Relaxed structures from a DFT study of interstitial O near the interface of HfO2/SiO2 on Si(110)

They can include metastable forms and reference structures, such as a clean host or a free molecule. Learned potentials proposed many of the starting structures, and made any amorphous part.

A periodic cell (H4Hf34O131Si122, charge +1, net moment 1 μB), relaxed in r2SCAN:
291
Lattice="10.8885 0 0 0 11.549 0 -0.6497 0.8591 35.8661" pbc="T T T"
Si 2.372 5.84 0.142
Si 7.99 5.988 0.22
Si 6.666 7.959 0.224
Si 2.521 9.856 0.224
Si 6.725 3.95 0.307
Si 1.153 7.904 0.294
Si 7.863 10.017 0.308
Si 2.55 2.123 0.426
Si 1.195 0.213 0.534
Si 6.457 0.361 0.496
Si 8.065 2.032 0.482
Si 1.066 3.93 0.494
Si 3.888 5.952 2.055
Si 5.322 4.056 2.24
Si 9.294 5.969 2.228
Si 5.269 7.893 2.153
Si 3.848 9.792 2.203
Si 9.288 9.839 2.239
Si 3.891 2.174 2.34
Si 10.688 7.9 2.25
Si 5.141 0.194 2.374
Si 10.728 0.154 2.424
Si 9.396 2.087 2.385
Si 10.658 4.04 2.404
Si 2.552 5.973 4.083
Si 6.576 7.885 4.134
Si 6.595 0.18 4.216
Si 2.502 2.146 4.234
Si 7.948 2.105 4.227
Si 6.619 4.063 4.199
Si 7.972 5.981 4.172
Si 1.143 7.881 4.176
Si 2.525 9.778 4.17
Si 7.954 9.797 4.181
Si 1.203 0.178 4.28
Si 1.163 4.082 4.268
Si 5.226 0.189 6.117
Si 10.683 0.18 6.139
Si 3.882 2.134 6.133
Si 5.244 4.05 6.111
Si 3.867 5.973 6.066
Si 9.315 5.981 6.107
Si 5.239 7.877 6.073
Si 10.697 7.884 6.114
Si 3.886 9.806 6.102
Si 9.311 9.806 6.12
Si 9.322 2.121 6.152
Si 10.682 4.053 6.183
Si 6.563 0.202 8.04
Si 6.587 4.045 8.043
Si 2.533 5.954 8.042
Si 7.94 5.968 8.011
Si 1.18 7.904 8.024
Si 6.559 7.885 8.014
Si 2.549 9.81 8.048
Si 7.913 9.813 8.034
Si 1.187 11.739 8.011
Si 2.537 2.121 8.065
Si 7.948 2.108 8.073
Si 1.162 4.042 8.107
Si 9.358 5.991 9.874
Si 10.644 7.942 9.884
Si 9.274 9.849 9.95
Si 10.674 11.718 9.858
Si 3.854 2.139 10.028
Si 9.339 2.097 9.984
Si 5.275 4.019 10.001
Si 10.654 4.037 10.017
Si 3.862 5.923 10.013
Si 5.211 7.873 9.951
Si 3.871 9.822 10.022
Si 5.232 11.745 9.977
Si 1.11 11.737 11.745
Si 6.838 4.011 11.787
Si 2.308 5.945 11.838
Si 8.072 5.987 11.791
Si 1.095 7.918 11.778
Si 6.687 7.878 11.767
Si 2.346 2.178 11.869
Si 6.621 11.763 11.868
Si 8.084 2.038 11.973
Si 2.484 9.808 11.958
Si 8.017 9.826 11.958
Si 0.918 4.034 12.078
O 2.984 6.231 13.305
Si 5.088 0.403 13.613
Si 3.809 2.366 13.639
Si 5.451 4.026 13.59
Si 5.487 8.02 13.738
Si -0.117 11.757 13.704
Si 9.25 6.023 13.808
Si -0.096 7.803 13.783
Si 4.067 9.862 13.752
Si 9.507 9.739 13.867
Si 9.199 1.92 14.116
Si 10.403 4.008 14.154
Si 4.344 6.002 14.164
O 1.254 0.387 14.658
H 5.801 0.613 14.877
H 8.243 6.228 14.889
O 6.527 8.486 14.895
O 3.351 2.811 15.192
O 5.813 3.697 15.217
O 0.84 7.836 15.163
O 8.24 1.512 15.407
O 8.856 9.452 15.358
O 3.884 9.617 15.38
O 0.24 4.236 15.638
O 3.931 5.446 15.658
Si 4.354 3.877 15.991
Si 7.364 9.312 15.985
O 6.881 10.848 16.165
Si 1.307 11.575 16.228
O 0.475 10.195 16.343
Si 0.919 8.654 16.555
Si 7.649 0.643 16.675
Si 3.464 9.889 16.904
O 2.769 11.357 16.867
O 0.585 1.18 17.03
Si -0.112 4.509 17.192
O 2.402 8.69 17.206
O 9.422 5.393 17.356
O 7.23 8.506 17.354
O 6.556 1.457 17.566
O 4.31 3.657 17.556
O -0.088 8.072 17.646
O 8.849 11.722 17.656
O 10.453 3.176 18.04
O 1.095 5.27 17.956
O 4.547 9.904 18.101
Si 0.525 1.949 18.427
O 7.077 5.906 18.64
Si 8.666 5.766 18.719
O 1.978 2.34 19.043
Si 6.543 1.821 19.157
O 9.016 7.339 19.178
Hf 6.888 7.951 19.2
Si 10.507 8.028 19.22
O 7.335 3.189 19.373
Hf 3.693 3.709 19.426
Hf 9.168 11.158 19.512
Si 1.297 5.569 19.565
O -0.059 1.025 19.658
O 4.81 7.909 19.683
Si 4.26 9.485 19.669
O 5.052 2.038 19.842
O 2.885 5.581 19.789
O 0.651 7.022 19.934
O 7.764 9.641 19.871
O 7.313 0.628 19.99
O 10.423 9.464 19.962
O 9.028 4.996 20.098
O 2.771 9.819 20.143
O 0.619 4.41 20.458
O 5.057 4.794 20.563
O 5.282 10.134 20.737
Hf 7.036 4.564 20.765
O 6.757 6.739 21.022
Hf 1.661 1.456 21.103
O 3.041 2.954 21.193
Hf 4.545 6.661 21.456
O 9.083 11.306 21.545
Hf 6.958 10.772 21.613
O 3.224 12.028 21.831
Hf 10.146 4.663 21.924
Hf 4.645 2.1 22.035
O 3.129 7.975 22.029
O 0.766 11.2 22.004
O 6.441 3.065 22.089
O 9.605 7.454 22.091
Hf 10.047 9.442 22.235
Hf 2.535 10 22.165
O 8.131 5.038 22.551
O 7.841 9.215 22.586
O 5.708 11.997 22.65
O 9.49 2.875 22.683
O 1.054 2.166 22.844
O 3.435 5.587 22.812
Hf 7.794 7.141 22.82
O 0.563 5.548 23
O 0.991 8.789 22.963
O 5.656 7.41 23.117
Hf 10.178 0.883 23.245
Hf 1.82 6.984 23.47
O 3.788 2.902 23.762
Hf 7.633 2.915 23.766
O 3.836 10.021 23.777
O 8.28 0.984 23.912
O 9.823 10.486 23.9
O 6.011 4.701 24.454
Hf 4.044 4.842 24.554
Hf 4.927 8.493 24.644
O 6.343 10.12 24.643
Hf 5.023 11.669 24.605
O 6.083 1.885 24.794
Hf 1.948 2.297 24.766
O 8.369 6.77 24.767
O 3.37 7.137 24.846
O 0.224 1.142 25.024
O 3.176 0.764 25.275
O 2.103 4.283 25.29
O 0.714 6.814 25.368
Hf 8.327 10.535 25.428
O 7.995 3.531 25.662
Hf 7.184 5.461 26.018
O 5.895 7.09 26.018
O 9.801 9.248 26.037
Hf 9.835 7.36 26.134
O 8.897 12.033 26.507
O 4.556 9.253 26.621
Hf 6.475 2.356 26.744
O 3.911 5.428 26.663
O 5.336 11.816 26.66
Hf 1.767 5.685 26.822
O 1.63 2.044 26.896
O 7.42 9.791 27.078
Hf -0.074 12.062 27.06
O 4.423 2.571 27.175
O 8.611 6.151 27.338
Hf 3.293 0.791 27.422
O 6.25 4.295 27.397
O 1.768 10.842 27.391
Hf 4.488 7.349 27.478
O 0.162 4.655 27.573
O 2.479 7.562 27.616
Hf 5.791 10.202 27.943
O -0.078 7.393 27.992
Hf 1.143 9.045 28.263
Hf 4.418 4.182 28.413
O -0.398 1.742 28.505
O 2.478 4.562 28.489
O -0.489 10.444 28.476
O 6.814 1.713 28.55
Hf 1.062 3.041 28.703
Hf 9.792 5.665 28.977
O 4.917 6.059 29.043
O 5.391 8.505 28.965
O 4.334 11.437 29.027
O 2.662 1.829 29.269
O 8.021 11.313 29.605
O 8.266 4.63 29.74
Si 9.474 10.622 29.802
Si 7.315 1.181 29.975
O 0.205 4.324 30.14
O 1.74 8.979 30.083
O 4.706 3.29 30.301
O 9.104 9.153 30.262
Hf 4.123 1.137 30.598
O 8.363 2.194 30.645
O 9.774 6.75 30.642
Hf 5.359 7.205 30.652
O 6.05 0.918 30.941
O -0.514 11.43 30.873
Si 8.179 3.747 31.081
O 7.228 7.464 31.085
Si 8.779 7.886 31.181
O 3.993 8.392 31.389
Si 2.398 8.477 31.489
O 0.413 2.282 31.638
Si 0.053 3.871 31.704
Si 5.194 4.037 31.702
O 4.812 5.579 31.725
O 6.791 3.897 31.893
O 1.796 7.02 31.879
Si -0.247 0.864 32.108
O 9.397 4.081 32.126
O 3.273 11.76 32.114
O 1.105 4.634 32.669
O 9.027 8.368 32.712
O 1.986 9.479 32.683
O 4.411 3.07 32.782
O 9.254 1.087 32.907
Si 1.285 6.182 33.148
Si 2.26 11.008 33.121
O 0.828 11.75 33.105
O -0.178 6.625 33.656
Si 9.576 7.687 34.042
Si 4.319 3.034 34.405
O 2.27 6.401 34.448
Si 8.924 1.136 34.472
O 2.736 10.944 34.691
O 8.396 6.897 34.829
O 8.098 2.477 34.887
O 2.774 3.046 34.887
O 5.073 4.386 34.921
H 5.102 8.794 34.909
O 8.14 11.316 34.876
O 4.994 1.668 34.978
O 10.229 8.836 34.983
O -0.556 1.249 35.221
H -0.536 4.609 35.229

A periodic cell (H4Hf34O131Si122, charge +2), relaxed in r2SCAN:
291
Lattice="10.8885 0 0 0 11.549 0 -0.6497 0.8591 35.8661" pbc="T T T"
Si 2.371 5.834 0.128
Si 7.992 5.985 0.211
Si 6.657 7.956 0.215
Si 2.525 9.853 0.212
Si 6.72 3.948 0.304
Si 1.147 7.905 0.286
Si 7.858 10.013 0.301
Si 2.546 2.121 0.414
Si 1.188 0.209 0.528
Si 6.448 0.362 0.49
Si 8.066 2.027 0.475
Si 1.055 3.929 0.483
Si 3.881 5.951 2.049
Si 5.267 7.888 2.146
Si 5.322 4.053 2.239
Si 9.29 5.97 2.224
Si 10.69 7.896 2.248
Si 3.841 9.792 2.198
Si 9.283 9.839 2.233
Si 3.883 2.176 2.333
Si 10.73 0.147 2.422
Si 5.138 0.191 2.372
Si 9.392 2.086 2.382
Si 10.66 4.036 2.401
Si 2.553 5.97 4.078
Si 6.57 7.888 4.127
Si 6.588 0.182 4.214
Si 2.502 2.142 4.231
Si 7.947 2.102 4.225
Si 6.614 4.064 4.199
Si 7.97 5.977 4.168
Si 1.139 7.881 4.175
Si 2.523 9.773 4.168
Si 7.951 9.795 4.177
Si 1.199 0.179 4.281
Si 1.161 4.083 4.267
Si 5.224 0.188 6.119
Si 10.68 0.177 6.138
Si 3.876 2.137 6.135
Si 5.243 4.046 6.112
Si 3.863 5.974 6.064
Si 9.311 5.983 6.104
Si 5.238 7.873 6.068
Si 10.694 7.882 6.112
Si 3.881 9.81 6.102
Si 9.306 9.808 6.117
Si 9.318 2.123 6.152
Si 10.682 4.05 6.182
Si 1.18 0.195 8.013
Si 6.56 0.204 8.043
Si 6.583 4.047 8.046
Si 2.531 5.954 8.041
Si 7.941 5.963 8.011
Si 1.175 7.906 8.022
Si 6.556 7.888 8.011
Si 2.546 9.808 8.05
Si 7.913 9.811 8.032
Si 2.533 2.12 8.066
Si 7.948 2.105 8.076
Si 1.155 4.048 8.11
Si 9.354 5.997 9.879
Si 5.209 7.871 9.946
Si 10.643 7.942 9.886
Si 10.671 11.713 9.861
Si 3.851 2.141 10.03
Si 9.334 2.102 9.993
Si 5.271 4.019 10.005
Si 10.656 4.035 10.028
Si 3.855 5.927 10.013
Si 3.865 9.825 10.025
Si 9.266 9.851 9.953
Si 5.23 11.742 9.979
Si 1.104 11.737 11.749
Si 6.832 4.018 11.789
Si 2.306 5.948 11.843
Si 8.072 5.988 11.798
Si 1.086 7.924 11.784
Si 6.68 7.886 11.763
Si 2.343 2.171 11.866
Si 6.615 11.768 11.875
Si 8.081 2.037 11.982
Si 2.489 9.801 11.967
Si 8.02 9.824 11.967
Si 0.917 4.037 12.09
O 2.986 6.254 13.302
Si 5.087 0.406 13.623
Si 3.798 2.373 13.641
Si 5.45 4.024 13.596
Si 5.497 8.014 13.744
Si -0.115 11.765 13.71
Si 9.243 6.023 13.816
Si -0.093 7.797 13.798
Si 4.068 9.866 13.771
Si 9.51 9.743 13.882
Si 9.186 1.924 14.128
Si 10.404 4.006 14.165
Si 4.335 6.006 14.173
O 1.252 0.419 14.653
H 5.779 0.659 14.892
H 8.237 6.213 14.898
O 6.554 8.483 14.873
O 3.345 2.81 15.189
O 5.805 3.701 15.217
O 0.845 7.822 15.167
O 8.231 1.513 15.409
O 8.865 9.447 15.367
O 3.911 9.594 15.39
O 0.242 4.245 15.636
O 3.916 5.438 15.653
Si 4.347 3.873 16.002
Si 7.366 9.31 15.991
O 6.879 10.849 16.134
Si 1.316 11.58 16.222
O 0.494 10.192 16.298
Si 0.924 8.654 16.557
Si 7.643 0.636 16.682
O 2.786 11.358 16.836
Si 3.474 9.889 16.913
O 0.587 1.165 17.039
Si -0.113 4.513 17.197
O 2.406 8.693 17.205
O 9.419 5.393 17.349
O 7.215 8.507 17.352
O 6.548 1.446 17.566
O 4.306 3.649 17.559
O -0.092 8.093 17.644
O 8.846 11.706 17.647
O 1.095 5.278 17.95
O 10.455 3.171 18.027
O 4.55 9.912 18.109
Si 0.526 1.947 18.433
O 7.074 5.912 18.628
Si 8.662 5.768 18.715
O 1.978 2.337 19.044
Si 6.537 1.82 19.161
O 9.016 7.341 19.17
Hf 6.884 7.95 19.212
Si 10.504 8.034 19.221
O 7.328 3.19 19.363
Hf 3.692 3.71 19.439
Hf 9.163 11.158 19.518
Si 1.298 5.574 19.563
O -0.066 1.027 19.66
O 4.808 7.911 19.682
Si 4.262 9.487 19.68
O 5.048 2.035 19.844
O 2.885 5.582 19.782
O 0.656 7.029 19.925
O 7.763 9.642 19.868
O 7.312 0.628 19.989
O 10.421 9.469 19.963
O 9.025 4.994 20.089
O 2.772 9.826 20.145
O 0.616 4.415 20.449
O 5.058 4.796 20.564
O 5.286 10.13 20.746
Hf 7.037 4.561 20.764
O 6.762 6.74 21.017
Hf 1.662 1.451 21.109
O 3.04 2.955 21.196
Hf 4.547 6.663 21.463
O 9.083 11.306 21.546
Hf 6.961 10.772 21.623
O 3.225 12.028 21.839
Hf 10.147 4.664 21.922
Hf 4.645 2.101 22.044
O 3.131 7.977 22.029
O 0.766 11.2 22.004
O 6.443 3.064 22.085
O 9.609 7.452 22.086
Hf 10.05 9.441 22.238
Hf 2.537 10 22.172
O 8.133 5.039 22.546
O 7.845 9.213 22.584
O 9.492 2.876 22.681
O 5.71 11.998 22.652
O 1.056 2.167 22.844
O 3.437 5.587 22.811
Hf 7.8 7.139 22.82
O 0.567 5.546 22.997
O 0.993 8.789 22.967
O 5.66 7.409 23.115
Hf 10.179 0.885 23.249
Hf 1.82 6.982 23.471
O 3.79 2.905 23.763
Hf 7.635 2.916 23.766
O 3.839 10.019 23.78
O 8.28 0.985 23.912
O 9.823 10.486 23.901
O 6.016 4.702 24.452
Hf 4.049 4.845 24.556
Hf 4.932 8.492 24.646
O 6.348 10.119 24.643
Hf 5.027 11.668 24.608
O 6.085 1.886 24.794
Hf 1.951 2.3 24.766
O 8.375 6.772 24.766
O 3.375 7.133 24.845
O 0.226 1.144 25.026
O 3.18 0.766 25.275
O 2.107 4.286 25.292
O 0.717 6.816 25.367
Hf 8.331 10.534 25.433
O 8 3.53 25.661
Hf 7.189 5.46 26.017
O 5.899 7.089 26.019
O 9.81 9.251 26.041
Hf 9.839 7.363 26.134
O 8.897 12.035 26.51
O 4.562 9.251 26.622
Hf 6.482 2.356 26.744
O 3.915 5.429 26.665
O 5.342 11.815 26.661
Hf 1.77 5.688 26.823
O 1.634 2.044 26.895
O 7.426 9.787 27.081
Hf -0.072 12.062 27.06
O 4.428 2.57 27.174
O 8.615 6.153 27.338
Hf 3.296 0.791 27.419
O 6.254 4.295 27.396
O 1.771 10.841 27.389
Hf 4.494 7.348 27.479
O 0.165 4.654 27.573
O 2.485 7.564 27.617
Hf 5.795 10.201 27.942
O -0.071 7.39 27.992
Hf 1.148 9.046 28.259
Hf 4.421 4.182 28.407
O -0.391 1.738 28.51
O 2.481 4.564 28.49
O -0.484 10.442 28.476
O 6.816 1.714 28.553
Hf 1.067 3.042 28.696
Hf 9.797 5.664 28.972
O 4.922 6.058 29.045
O 5.394 8.505 28.968
O 4.338 11.435 29.027
O 2.667 1.831 29.268
O 8.027 11.316 29.611
O 8.27 4.633 29.742
Si 9.478 10.621 29.799
Si 7.319 1.182 29.976
O 0.209 4.319 30.141
O 1.745 8.985 30.083
O 4.711 3.29 30.298
O 9.105 9.151 30.259
Hf 4.128 1.136 30.589
O 8.367 2.195 30.649
O 9.781 6.747 30.644
Hf 5.363 7.206 30.649
O 6.054 0.92 30.944
O -0.506 11.421 30.877
Si 8.182 3.749 31.081
O 7.232 7.46 31.092
Si 8.783 7.881 31.173
O 3.996 8.391 31.396
Si 2.402 8.481 31.486
O 0.418 2.28 31.65
Si 0.054 3.869 31.702
Si 5.199 4.04 31.694
O 4.813 5.58 31.729
O 6.795 3.899 31.896
O 1.794 7.026 31.879
Si -0.242 0.86 32.105
O 9.4 4.079 32.13
O 3.273 11.768 32.116
O 1.104 4.634 32.674
O 9.035 8.367 32.707
O 1.99 9.479 32.686
O 4.414 3.073 32.779
O 9.255 1.082 32.904
Si 1.289 6.181 33.14
Si 2.261 11.011 33.113
O 0.826 11.749 33.117
O -0.165 6.627 33.678
Si 9.577 7.686 34.035
Si 4.315 3.034 34.393
O 2.278 6.396 34.447
Si 8.915 1.132 34.46
O 2.74 10.947 34.689
O 8.396 6.896 34.826
O 8.094 2.476 34.883
O 2.77 3.047 34.883
O 5.066 4.382 34.929
H 5.092 8.785 34.902
O 8.12 11.317 34.867
O 4.986 1.668 34.979
O 10.215 8.837 34.991
O -0.577 1.234 35.234
H -0.553 4.594 35.227

A periodic cell (H4Hf34O131Si122), relaxed in r2SCAN:
291
Lattice="10.8885 0 0 0 11.549 0 -0.6497 0.8591 35.8661" pbc="T T T"
Si 2.418 5.843 0.14
Si 8.03 5.979 0.247
Si 6.725 7.956 0.223
Si 2.555 9.852 0.238
Si 6.769 3.942 0.313
Si 1.195 7.897 0.303
Si 7.92 10.015 0.306
Si 2.595 2.119 0.437
Si 1.238 0.214 0.537
Si 6.51 0.352 0.491
Si 8.109 2.031 0.488
Si 1.12 3.928 0.483
Si 3.947 5.95 2.045
Si 5.324 7.895 2.149
Si 5.372 4.055 2.242
Si 9.347 5.964 2.244
Si 3.904 9.786 2.203
Si 9.346 9.834 2.236
Si 3.952 2.166 2.336
Si 10.739 7.898 2.263
Si 5.198 0.19 2.369
Si 10.777 0.155 2.427
Si 9.449 2.083 2.385
Si 10.707 4.04 2.387
Si 2.614 5.973 4.072
Si 6.637 7.881 4.127
Si 6.661 0.17 4.207
Si 2.564 2.145 4.224
Si 8.004 2.105 4.231
Si 1.228 4.076 4.237
Si 6.68 4.059 4.198
Si 8.026 5.983 4.186
Si 1.212 7.875 4.183
Si 2.586 9.78 4.176
Si 8.017 9.793 4.178
Si 1.268 0.174 4.274
Si 5.304 0.183 6.113
Si 10.75 0.183 6.134
Si 3.959 2.122 6.111
Si 5.309 4.051 6.108
Si 10.748 4.056 6.143
Si 3.94 5.97 6.052
Si 9.383 5.978 6.115
Si 5.303 7.884 6.063
Si 10.77 7.879 6.125
Si 3.953 9.801 6.104
Si 9.396 9.797 6.104
Si 9.391 2.117 6.15
Si 2.604 2.114 8.028
Si 1.244 4.039 8.04
Si 6.671 4.046 8.034
Si 2.608 5.959 8.021
Si 8.013 5.983 8.025
Si 1.248 7.891 8.046
Si 6.644 7.894 7.989
Si 2.605 9.81 8.049
Si 8.023 9.797 8.023
Si 1.247 11.731 8.012
Si 6.677 11.729 8.018
Si 8.028 2.12 8.086
Si 3.987 2.096 9.935
Si -0.143 4.069 9.932
Si 9.425 5.995 9.903
Si 5.293 7.897 9.916
Si -0.171 11.719 9.856
Si 5.324 11.712 9.929
Si 9.422 2.112 10.007
Si 5.35 4.023 9.981
Si 3.979 5.947 9.963
Si -0.118 7.91 9.961
Si 3.923 9.815 10.022
Si 9.369 9.807 9.959
Si 2.489 2.106 11.734
Si 6.869 4.009 11.81
Si 1.257 4.057 11.798
Si 8.106 5.984 11.818
Si 6.709 7.863 11.777
Si 1.128 11.74 11.751
Si 6.682 11.757 11.832
Si 2.628 5.983 11.905
Si 1.242 7.859 11.888
Si 8.043 9.811 11.926
Si 8.123 2.044 11.989
Si 2.517 9.841 11.973
O 0.449 3.82 13.211
Si 5.384 4.076 13.54
Si 5.159 0.414 13.588
Si 3.842 2.325 13.579
Si 5.372 7.988 13.68
Si -0.138 11.749 13.712
Si 4.078 5.981 13.783
Si -0.087 7.784 13.813
Si 9.481 9.707 13.842
Si 4.09 9.911 13.757
Si 9.209 6.038 13.885
Si 9.139 1.873 14.19
Si 10.229 3.987 14.384
O 1.22 11.869 14.695
H 5.899 0.655 14.826
H 8.167 6.369 14.894
O 6.335 8.305 14.975
O 3.272 2.755 15.104
O 5.612 3.937 15.219
O 0.816 7.82 15.222
O 3.477 5.451 15.262
O 8.709 9.387 15.277
O 8.141 1.384 15.425
O 3.835 9.731 15.389
Si 4.071 4.01 15.837
O 0.167 4.185 15.797
Si 7.244 9.204 15.953
O 6.75 10.736 16.19
Si 1.218 11.555 16.269
O 0.392 10.169 16.423
Si 0.894 8.639 16.605
Si 7.535 0.53 16.677
Si 3.421 9.933 16.918
O 0.458 1.177 17.027
O 2.662 11.369 16.962
O 2.394 8.7 17.216
Si -0.184 4.488 17.324
O 3.985 3.912 17.432
O 9.365 5.395 17.422
O 7.198 8.443 17.365
O 6.474 1.393 17.569
O -0.074 8.027 17.721
O 8.733 11.621 17.674
O 1.029 5.245 18.08
O 4.504 9.937 18.126
O 10.352 3.158 18.164
Si 0.439 1.915 18.442
O 7.014 5.888 18.684
Si 8.602 5.774 18.769
O 1.899 2.312 19.036
Si 6.477 1.802 19.145
O 8.954 7.343 19.217
Hf 6.813 7.944 19.205
Si 10.456 8.011 19.276
O 7.274 3.168 19.366
Hf 3.617 3.718 19.362
Hf 9.088 11.13 19.532
O -0.125 0.976 19.671
Si 1.231 5.561 19.679
O 4.738 7.913 19.68
Si 4.193 9.492 19.678
O 4.965 2.064 19.774
O 2.82 5.595 19.891
O 7.674 9.627 19.907
O 7.225 0.62 20.015
O 0.567 7.005 20.044
O 10.349 9.451 20.009
O 8.966 4.995 20.14
O 2.696 9.812 20.145
O 4.992 4.775 20.516
O 0.557 4.386 20.551
Hf 6.964 4.55 20.758
O 5.194 10.126 20.778
O 6.667 6.725 21.04
Hf 1.585 1.467 21.1
O 2.964 2.968 21.156
Hf 4.451 6.638 21.431
Hf 6.878 10.767 21.642
O 9.003 11.292 21.568
O 3.151 12.037 21.812
Hf 4.557 2.116 22.003
Hf 10.061 4.683 21.98
O 3.056 7.969 22.035
O 0.697 11.205 22.023
O 6.361 3.06 22.083
O 9.518 7.434 22.127
Hf 2.459 10.001 22.161
Hf 9.964 9.43 22.265
O 8.031 5.025 22.572
O 7.771 9.209 22.625
O 5.627 12.019 22.649
O 9.421 2.885 22.718
O 0.989 2.171 22.85
O 3.373 5.579 22.819
Hf 7.698 7.126 22.842
O 0.919 8.786 22.973
O 0.492 5.554 23.052
O 5.572 7.405 23.126
Hf 10.112 0.885 23.254
Hf 1.759 6.988 23.485
O 3.731 2.898 23.745
Hf 7.552 2.92 23.773
O 3.756 10.026 23.777
O 8.205 0.98 23.911
O 9.77 10.498 23.921
O 5.957 4.685 24.473
Hf 3.992 4.84 24.556
Hf 4.854 8.502 24.641
O 6.262 10.135 24.64
Hf 4.941 11.687 24.596
O 6.026 1.882 24.818
Hf 1.881 2.305 24.762
O 8.314 6.731 24.778
O 3.31 7.128 24.859
O 0.162 1.158 25.031
O 3.102 0.778 25.273
O 2.057 4.286 25.292
O 0.667 6.829 25.39
Hf 8.25 10.553 25.427
O 7.941 3.525 25.669
Hf 7.131 5.452 26.039
O 5.847 7.092 26.017
O 9.68 9.223 26.023
Hf 9.774 7.346 26.145
O 8.85 12.044 26.504
O 4.487 9.245 26.619
O 3.875 5.42 26.666
O 5.238 11.812 26.653
Hf 6.432 2.346 26.761
Hf 1.727 5.685 26.825
O 1.578 2.059 26.903
O 7.347 9.847 27.092
Hf -0.129 12.078 27.066
O 4.384 2.574 27.194
Hf 3.234 0.805 27.429
O 6.22 4.276 27.431
O 8.555 6.149 27.357
O 1.724 10.848 27.387
Hf 4.443 7.345 27.478
O 0.12 4.672 27.579
O 2.43 7.553 27.623
Hf 5.703 10.215 27.942
O -0.141 7.42 28.007
Hf 1.108 9.049 28.271
Hf 4.376 4.186 28.429
O 6.794 1.622 28.534
O -0.449 1.76 28.507
O 2.436 4.569 28.495
O 10.366 10.455 28.466
Hf 1.021 3.049 28.718
Hf 9.757 5.68 28.995
O 4.886 6.063 29.044
O 5.34 8.506 28.956
O 4.278 11.448 29.035
O 2.625 1.85 29.279
O 8.028 11.29 29.683
O 8.239 4.632 29.75
Si 9.495 10.632 29.831
Si 7.299 1.157 29.984
O 0.178 4.348 30.14
O 1.737 8.991 30.077
O 4.697 3.301 30.306
O 9.201 9.156 30.316
Hf 4.1 1.153 30.608
O 8.334 2.196 30.632
Hf 5.349 7.218 30.65
O 9.743 6.735 30.674
O 6.024 0.914 30.94
O -0.464 11.462 30.858
O 7.218 7.532 31.048
Si 8.167 3.743 31.089
Si 8.778 7.899 31.211
O 3.992 8.411 31.386
Si 2.395 8.486 31.486
O 0.432 2.303 31.615
Si 0.051 3.888 31.707
Si 5.192 4.043 31.713
O 4.82 5.589 31.724
O 6.787 3.899 31.906
O 1.81 7.021 31.859
Si -0.216 0.884 32.107
O 9.391 4.069 32.128
O 3.286 11.751 32.114
O 1.114 4.645 32.657
O 1.975 9.485 32.676
O 4.415 3.069 32.784
O 8.989 8.354 32.751
O 9.285 1.104 32.902
Si 1.305 6.192 33.142
Si 2.274 11.006 33.132
O 0.858 11.775 33.103
O -0.159 6.641 33.627
Si 9.595 7.683 34.066
Si 4.357 3.028 34.415
O 2.297 6.412 34.428
Si 8.97 1.143 34.477
O 2.761 10.931 34.688
O 8.143 2.481 34.886
O 2.812 3.036 34.889
O 5.118 4.381 34.915
O 8.449 6.864 34.861
H 5.168 8.792 34.901
O 8.197 11.315 34.868
O 5.045 1.662 34.968
O -0.623 8.834 34.988
O -0.502 1.26 35.209
H -0.461 4.609 35.2
